Calculated properties

Compound, Space group, System, Functional, Remark, Result
Ge7SiC4, P3m1, "neutral V_Ge (site 2 of 7), supercell size: 36 atoms", r2SCAN+SOC, -, density of states within about 0.4 eV of the Fermi level 0.147 states/eV per atom
WAl12, Im-3, "Ir_W, 1 of 4 replaced", v2-sregTM, doubtful, density of states within about 0.4 eV of the Fermi level 0.293 states/eV per atom
YPt4GaAl2, R-3m, "neutral V_Ga, supercell size: 32 atoms", r2SCAN+D3(BJ)-ATM, -, density of states within about 0.4 eV of the Fermi level 0.315 states/eV per atom
HfZrTiNi4As4, Pm, -, GGA-PBEsol, "doubtful: the average over energy may be far from the value at the Fermi level itself, and can even change the other way", density of states within about 0.4 eV of the Fermi level 0.409 states/eV per atom
Ti2NbSi2, P4/mbm, "neutral Nb_Ti, supercell size: 30 atoms", HSE, -, density of states within about 0.4 eV of the Fermi level 0.336 states/eV per atom
Ti5In3, Cmmm, "neutral In_i, supercell size: 32 atoms", rMS-RPBEl, -, density of states within about 0.4 eV of the Fermi level 1.091 states/eV per atom
mitrofanovite Pt3Te4, R-3m, "Lu_Pt (next to 6 Te), 1 of 21 replaced", HSE12s, -, density of states within about 0.4 eV of the Fermi level 0.306 states/eV per atom
gamma-titanium monoaluminide, -, -, optPBE-vdW, -, density of states within about 0.4 eV of the Fermi level 0.904 states/eV per atom
SnSi5C2Ge4, P1, "neutral Sn_Ge (site 2 of 4), supercell size: 24 atoms", LDA, "doubtful: the cells may differ in a second way, such as a distortion that only some of them made, so their differences needn't come from the stated change", density of states within about 0.4 eV of the Fermi level 0.206 states/eV per atom
CrB-type manganese monoboride, -, "C_B, C doping level: 8.33%", GGA-PBEsol, -, density of states within about 0.4 eV of the Fermi level 0.647 states/eV per atom; spin polarisation near the Fermi level 19.90 %; net spin moment of the cell 19.5 μB; largest spin moment on one atom 1.687 μB
Ca2TiVO6, C2/m, "neutral Ca vacancy, 40-atom cell", r²SCAN, -, density of states within about 0.4 eV of the Fermi level 0.128 states/eV per atom; spin polarisation near the Fermi level 70.42 %; net spin moment of the cell 1.996 μB; largest spin moment on one atom 0.648 μB
BaPd5Au7, Imm2, "Pt_Pd (next to 7 Au and 3 Pd), Pt doping level: 10%", HSE, -, density of states within about 0.4 eV of the Fermi level 0.310 states/eV per atom
4H(b)-tantalum(IV) selenide, -, "Bi_Ta (site 1 of 2), 1 of 16 replaced", HSE06+D3(BJ), "doubtful: the cells may differ in a second way, such as a distortion that only some of them made, so their differences needn't come from the stated change", density of states within about 0.4 eV of the Fermi level 0.358 states/eV per atom
La2Rh4Ga3Al, C222, "Li_Ga (5-fold site), 1 of 9 replaced", GGA-PBEsol, -, density of states within about 0.4 eV of the Fermi level 0.545 states/eV per atom
Co5Ni2Al7, P-1, "neutral Al_Co (site 1 of 3), supercell size: 28 atoms", GGA-PBEsol, doubtful: it relaxed to a cell whose proportions differ from the given one's by over 8%, density of states within about 0.4 eV of the Fermi level 0.538 states/eV per atom; spin polarisation near the Fermi level 0.29 %; net spin moment of the cell 0.520 μB; largest spin moment on one atom 0.089 μB
V6IrAl, Pm-3, "Ag_Ir, 1 of 4 replaced", r²SCAN, -, density of states within about 0.4 eV of the Fermi level 0.989 states/eV per atom
KVHFCl2, Pmmm, -, N12, -, density of states within about 0.4 eV of the Fermi level 0.446 states/eV per atom; spin polarisation near the Fermi level 99.97 %; largest spin moment on one atom 1.827 μB
BaYCo4P4, P4/mmm, "neutral V_Y, supercell size: 40 atoms", r²SCAN, "doubtful: the cells may be in different spin or electronic states, so their differences needn't come from the stated change", density of states within about 0.4 eV of the Fermi level 0.554 states/eV per atom
orthorhombic MnAl6, -, "Si_Al (site 2 of 3), Si doping level: 8.33%", LDA, -, density of states within about 0.4 eV of the Fermi level 0.349 states/eV per atom
1T-niobium(IV) sulfide, -, "Zn_Nb, 1 of 9 replaced", HSE06+D3(BJ), -, density of states within about 0.4 eV of the Fermi level 0.328 states/eV per atom
LaCu2Zn2, I4/mmm, "neutral Zn vacancy, 25-atom cell", GGA-PBEsol, -, density of states within about 0.4 eV of the Fermi level 0.603 states/eV per atom
Ag2MnSbSe4, Pmn2_1, -, r²SCAN, -, density of states within about 0.4 eV of the Fermi level 0.224 states/eV per atom; spin polarisation near the Fermi level 21.08 %; largest spin moment on one atom 4.250 μB
Sr3Ga2As4, C2/m, "Cd_Ga, 1 of 6 replaced", r²SCAN, -, density of states within about 0.4 eV of the Fermi level 0.231 states/eV per atom
hafnium(III) nitride, P6_3/mmc, "Cl_N, 1 of 16 replaced", r2SCAN+SOC, -, density of states within about 0.4 eV of the Fermi level 0.220 states/eV per atom
NaTi2O4, Fd-3m, "neutral V_Na, supercell size: 28 atoms", GGA-PBEsol, -, density of states within about 0.4 eV of the Fermi level 0.314 states/eV per atom
Sc3Pt2Au, P4/mmm, "Pd_Pt, 1 of 8 replaced", HISS, -, density of states within about 0.4 eV of the Fermi level 0.414 states/eV per atom
ZrSn3Te8, P2/m, -, r2SCAN+D3(BJ), -, density of states within about 0.4 eV of the Fermi level 0.496 states/eV per atom
copper(II) aluminate spinel, -, "Ag_Cu, 1 of 4 replaced", GGA-PBEsol, -, density of states within about 0.4 eV of the Fermi level 0.497 states/eV per atom; spin polarisation near the Fermi level -56.23 %; net spin moment of the cell 3.915 μB; largest spin moment on one atom 0.684 μB
ScHf2B6, P-31m, -, HSE, -, density of states within about 0.4 eV of the Fermi level 0.126 states/eV per atom
ZrPtGa, P-62m, -, r²SCAN, -, density of states within about 0.4 eV of the Fermi level 0.319 states/eV per atom
Sr2Ag4In3Al, P-4m2, -, HSE, -, density of states within about 0.4 eV of the Fermi level 0.430 states/eV per atom
MgLaAu4Zn2, R-3m, -, HISS, -, density of states within about 0.4 eV of the Fermi level 0.357 states/eV per atom